Computed values

- bare W(110) surface, Zr atom (in C8H23N4Zr; bonded to H and 4 N, and to 2 W of the surface) of reacted Zr(NMe2)4 (split into C8H23N4Zr (on W) and H (on W)), coverage = 0.88/nm2: RPBE ΔSCF on r2SCAN+rVV10 geometries (remark: its lab check passed, but had no case like this; its calibration, in a metal, may not carry over; other products may be lower; less sure for a transition metal in a compound) Zr 3d5/2 binding energy (referenced to the Fermi level, calibrated to one measured line) 179.96 eV
- 180° domain wall on (010) in polar orthorhombic (Pca21) ZrO₂, tetragonal pattern kept, polar layers shifted by half a cell, -3% biaxial strain perpendicular to the polar axis: r2SCAN+rVV10 Zr mean bond length (domain interior) 2.135 Å, mean bond length dav of Zr in the domain-wall layer 2.168 Å, mean Zr bond length at the transition state for domain-wall motion 2.212 Å
- reaction Me-amd* + O* → CH3NC(CH3)NCH2* + OH* on Ir(111), Me-amd: N,N'-dimethylacetamidinate: rev-vdW-DF2 stretched C-H bond length in the TS geometry (bond breaking) 1.53 Å, H···O distance in the TS geometry (bond making) 1.10 Å, rigid-slab imaginary frequency at the first-order saddle point, given as a positive number 656 cm⁻¹, net adsorbate charge at the transition state from Bader analysis -0.66 e, ZPE(TS) − ZPE(reactant state) -0.14 eV
- Nb(CH₃O)_ads + H_ads -> Nb_ads + CH₃OH_ads on NbSi₂(101̄2) (Si-terminated): optB88-vdW//rev-vdW-DF2 (remark: this method puts whole depositions too far uphill; the surface itself rearranges) reaction energy with each species adsorbed separately 1.84 eV